Calculations on ScInC3N6 (R3c) with GGA-PBEsol (remark: without LO-TO splitting) yield a maximum zone-center phonon frequency (no LO-TO splitting) of 2230 cm⁻¹.
With GFN1-xTB (tight binding), we obtain for zinc-blende GaAs (biaxial ε∥ = +2%, (110) plane) an E_strained − E_unstrained of 6.509 meV per atom and a ⟨σ∥⟩ (tension positive) of 2.128 GPa.
With r2SCAN+D3(BJ), we obtain for trigonal Hg4Ga4SSe7 (P3m1) (cell parameters taken from In4Ga4SSe7) an electronic DOS in a window of about ±0.4 eV centered on the Fermi energy of 0.414 states/eV per atom.
Calculations on BaPI (Cc) (-1.2% biaxial strain in the (100) plane) with SevenNet-l3i5 (machine-learned potential) yield an E_strained − E_unstrained of 0.875 meV per atom and a ⟨σ∥⟩ (tension positive) of -0.318 GPa.
Calculations on BaZrGe2 (Pmn21) (+1% uniaxial strain along [010]) with rSCAN yield an electronic DOS in a window of about ±0.2 eV centered on the Fermi energy of 0.533 states/eV per atom.
Calculations on CuAu-ordered Ga2SbAs (P-4m2) with HSE yield a theoretical E_gap of 0.7 eV. In the lab, GaAs0.5Sb0.5 (alloy, F-43m) shows a band gap of 0.81 eV.
With HSE06@PBE, we obtain for rhombohedral ordered Ge0.5Si0.5N (R3m) (biaxial ε∥ = +2%, (0001) plane) a theoretical minimum direct band gap of 3.023 eV.
Calculations on In2PCl (R-3m) with PET-OMat-S (machine-learned potential) yield a ΔHf of -0.4 eV/atom.
Calculations on RuPt (P4/mmm) with MACE-MPA-0 (machine-learned potential) (remark: without LO-TO splitting) yield a maximum zone-center phonon frequency (no LO-TO splitting) of 158 cm⁻¹.
Calculations on trigonal ZrSiC2 (P3m1) with revTPSS (remark: doubtful: it includes the strain energy of another functional's geometry) yield a ΔHf of -0.1 eV/atom.
Calculations on rhombohedral indium telluride InTe (R3m) with PBE+D3(BJ) (remark: without LO-TO splitting) yield a maximum zone-center phonon frequency (no LO-TO splitting) of 201 cm⁻¹.
Calculations on CsTlCl3 (Fm-3m) with rSCAN yield a V/N of 35 A^3/atom.